DFT results

* SnIn₂ZnO₆ (R3): Boltzmann equation in the hybrid HSE06 share of the lattice thermal conductivity that is tunnelling between modes at 300 K by the Boltzmann equation in HSE06 5.24 %, ratio of the best direction's lattice thermal conductivity to the worst's at 300 K by the Boltzmann equation in HSE06 1.09, lattice thermal conductivity in its worst direction at 300 K by the Boltzmann equation in HSE06 5.83 W/(m K), mean width of the phonons, as a share of their frequency, in HSE06 at 300 K 2.2 %, mean lattice thermal conductivity at 300 K by the Boltzmann equation in HSE06 6.20 W/(m K)
* CrScTeO₆ (P-31c): Boltzmann equation in the hybrid HSE06 share of the lattice thermal conductivity that is tunnelling between modes at 300 K by the Boltzmann equation in HSE06 2.19 %, mean width of the phonons, as a share of their frequency, in HSE06 at 300 K 0.8 %
* NiY₂RaO₅ (Immm): Boltzmann equation in the hybrid HSE06 share of the lattice thermal conductivity that is tunnelling between modes at 300 K by the Boltzmann equation in HSE06 13.00 %, mean width of the phonons, as a share of their frequency, in HSE06 at 300 K 3.9 %
* MnGd₆Po₂ (P-62m): Boltzmann equation in the hybrid HSE06 share of the lattice thermal conductivity that is tunnelling between modes at 300 K by the Boltzmann equation in HSE06 9.00 %, mean width of the phonons, as a share of their frequency, in HSE06 at 300 K 2.0 %
* rhombohedral cuprous ferrite: Boltzmann equation in the hybrid HSE06 share of the lattice thermal conductivity that is tunnelling between modes at 300 K by the Boltzmann equation in HSE06 0.74 %, mean width of the phonons, as a share of their frequency, at 300 K by the Boltzmann equation in HSE06 1.88 %
* beta′-lithium nickel phosphate: Boltzmann equation in the hybrid HSE06 share of the lattice thermal conductivity that is tunnelling between modes at 300 K by the Boltzmann equation in HSE06 4.98 %, mean width of the phonons, as a share of their frequency, at 300 K by the Boltzmann equation in HSE06 3.06 %
* zinc-blende ZnS (F-43m): Boltzmann equation in the hybrid HSE06 share of the lattice thermal conductivity that is tunnelling between modes at 300 K by the Boltzmann equation in HSE06 1.01 %, ratio of the best direction's lattice thermal conductivity to the worst's at 300 K by the Boltzmann equation in HSE06 1.00, lattice thermal conductivity in HSE06 at 300 K in the worst direction 35.4 W/(m K), mean width of the phonons, as a share of their frequency, at 300 K by the Boltzmann equation in HSE06 1.93 %, mean lattice thermal conductivity at 300 K by the Boltzmann equation in HSE06 35.43 W/(m K); vs lab value: thermal conductivity = 27 W/(m K) (m-ZnS grade)
* Sc4C3 (I-43d): Boltzmann equation in the hybrid HSE06 share of the lattice thermal conductivity that is tunnelling between modes at 300 K by the Boltzmann equation in HSE06 6.44 %, ratio of the best direction's lattice thermal conductivity to the worst's at 300 K by the Boltzmann equation in HSE06 1.00, lattice thermal conductivity in its worst direction at 300 K by the Boltzmann equation in HSE06 11.75 W/(m K), mean width of the phonons, as a share of their frequency, at 300 K by the Boltzmann equation in HSE06 0.97 %, mean lattice thermal conductivity at 300 K by the Boltzmann equation in HSE06 11.75 W/(m K), mean lattice thermal conductivity in HSE06 at 300 K in grains of 50 nm 7.8 W/(m K)